First-principles data

DFT-HSE06 predicts that TlBa2NbO6 in P4mm, tetragonal has a volume of 15.1 Å³/atom.

DFT-r2SCAN predicts that hafnium(IV) oxide in I4/m, tetragonal has a magnetic moment of 0.00 μ_B/atom.

DFT-r2SCAN gives Ta3Mn3BeSi2 in P-62m, hexagonal a magnetic moment of 0.89 μ_B/atom.

When CaCl2 (Pnnm) is measured, the band gap is 10.5 eV (single crystal, XPS and quantum yield). DD-RSH-CAM predicts that PbCl2-type calcium dichloride has a calculated E_g of 8.32 eV.

As measured, BaC2 (I4/mmm) has a formation enthalpy of -17.7 kcal/mol (298 K). DFT-HSE06 predicts that BaC2 in R-3m (no spin) has a ΔE_f of 0.04 eV per atom.

r2SCAN+rVV10 gives dipotassium hexafluororhenate in P-3m1, trigonal a G of 20 GPa and a modulus of elasticity in tension of 51 GPa.

DFT-r2SCAN gives Ca2VWO6 in P21/c, monoclinic a ΔE_f of -2.90 eV per atom.

DFT-HSE06 gives ordered HgSe0.75S0.25 in Pm, monoclinic a calculated smallest direct band-gap energy E_g,dir of 2.09 eV.

DFT-HSE06 predicts that RbScO2 in I-42d has a calculated smallest direct band-gap energy E_g,dir of 4.99 eV and a density of 3.51 g/cc.

r2SCAN+U gives CsAlTiO4 in R-3m, rhombohedral a volume of 19.9 Å³/atom.

DFT-r2SCAN gives Zr3P in Pnma a ΔE_f of -0.93 eV per atom.

In experiments on ZrCl3 (phase not stated), the formation enthalpy is -170.7 kcal/mol (298 K). r2SCAN+rVV10 predicts that ZrCl3 in Cmcm has a ΔE_f of -2.07 eV per atom.

DFT-r2SCAN predicts that LiCaN in P63/mmc, hexagonal has a magnetic moment of 0.00 μ_B/atom.

DFT-PBE gives Ca4YAs3 in I4/mcm, tetragonal a volume of 26.6 Å³/atom.

DFT-r2SCAN gives Na11Mn8(AsO4)As8 in P2, monoclinic a volume of 19.7 Å³/atom.

DFT-HSE06 gives MgThSnBr8 in I-4, tetragonal a calculated smallest direct band-gap energy E_g,dir of 4.15 eV.

DFT-PBE predicts that CsBi in P212121, orthorhombic has a density of 5.28 g/cc, an E_hull (compound itself excluded from the hull) of -36 meV/atom and a crystal binding energy relative to isolated atoms of 2.03 eV per atom.

DFT-PBE gives Ta5B6 in Cmmm a G of 213.8 GPa and a modulus of elasticity in tension of 516 GPa.

DFT-r2SCAN predicts that LuMnV2O6 in Pmc21, orthorhombic has a ΔE_f of -2.83 eV per atom.

DFT-PBE predicts that Er3O3ICl2 in C2/m, monoclinic (remark: 4f moments left out) has a magnetic moment of 0.00 μ_B/atom.

DFT-r2SCAN gives BaCo4S4 in I4/m, tetragonal a density of 5.42 g/cc, an E_hull (compound itself excluded from the hull) of 156 meV/atom, a crystal binding energy relative to isolated atoms of 4.36 eV per atom and a density of states at the Fermi level of 0.61 per eV per atom.

r2SCAN+U+rVV10 gives ordered VBr0.5Cl3.5 in Pm, monoclinic (remark: the magnetic order is undecided) a magnetic moment of 0.20 μ_B/atom.

DFT-r2SCAN predicts that CeHfF7 in P21, monoclinic (remark: the magnetic order is undecided) has a magnetic moment of 0.11 μ_B/atom.

DFT-r2SCAN gives TiNiH in Pmma, orthorhombic a maximum on-site magnetic moment of 0.37 Bohr magnetons, a μ_0M_s of 0.37 T, a magnitude of the spin polarization at the Fermi level of 28 % and an energy gain of the FM state over the most stable alternative spin configuration of 20 meV per magnetic atom.